DFT results

Crystal  Symmetry  Functional  Result
La8AsSe3S4  #166  DFT-r2SCAN  unscreened plasma frequency 3.3 eV; RMS Fermi speed 0.50 ×10⁶ m/s; total DOS at the Fermi level (both spins) 0.47 per eV per atom; electron–phonon mass-enhancement parameter λ 0.32; transport electron-phonon coupling constant 0.36; phonon energy at which the cumulative transport electron-phonon coupling reaches half its total 12 meV
Cu6Sr2P5  #139  DFT-r2SCAN  plasma energy ħω_p along a 3.2 eV; ħω_p,c 2.7 eV
RuLaSi2  #11  DFT-r2SCAN  unscreened plasma frequency 3.5 eV; RMS Fermi speed 0.42 ×10⁶ m/s; logarithmic average phonon frequency ω_log 18 meV; α²F(ω)/ω-weighted RMS phonon energy 25 meV; product λ⟨ω²⟩ of electron-phonon coupling strength and mean-square phonon energy 330 meV²; λ-weighted median phonon energy 17 meV
TiTaC2  R-3m  PBEsol with spin–orbit coupling  unscreened plasma frequency 6.2 eV; RMS Fermi speed 0.72 ×10⁶ m/s; logarithmic average phonon frequency ω_log 36 meV; α²F(ω)/ω-weighted RMS phonon energy 50 meV; product λ⟨ω²⟩ of electron-phonon coupling strength and mean-square phonon energy 1200 meV²; λ-weighted median phonon energy 36 meV
ZrHf2C2  #166  PBEsol with spin–orbit coupling  unscreened plasma frequency 3.3 eV; RMS Fermi speed 0.41 ×10⁶ m/s; total DOS at the Fermi level (both spins) 0.38 per eV per atom; electron–phonon mass-enhancement parameter λ 0.21; transport electron-phonon coupling constant 0.23; phonon energy at which the cumulative transport electron-phonon coupling reaches half its total 18 meV
ZrScN  #187  DFT-r2SCAN  unscreened plasma frequency 2.2 eV; RMS Fermi speed 0.31 ×10⁶ m/s; logarithmic average phonon frequency ω_log 12 meV; α²F(ω)/ω-weighted RMS phonon energy 22 meV; product λ⟨ω²⟩ of electron-phonon coupling strength and mean-square phonon energy 160 meV²; λ-weighted median phonon energy 11 meV
PtCo4  #87  DFT-PBEsol  ħω_p (majority spin) 4.3 eV; density of states at the Fermi energy in the majority spin channel 0.18 per eV per atom; EPC constant λ (majority spin) 0.086; transport e-ph coupling strength of majority-spin electrons 0.086; spin-resolved plasma frequency (minority channel) 3.5 eV; density of states at the Fermi energy in the minority spin channel 0.90 per eV per atom
Ir7Ni  #225  DFT-PBEsol  ħω_p (majority spin) 5.5 eV; EPC constant λ (majority spin) 0.41; transport e-ph coupling strength of majority-spin electrons 0.46; spin-resolved plasma frequency (minority channel) 5.9 eV; density of states at the Fermi energy in the minority spin channel 0.52 per eV per atom; λep (minority spin) 0.50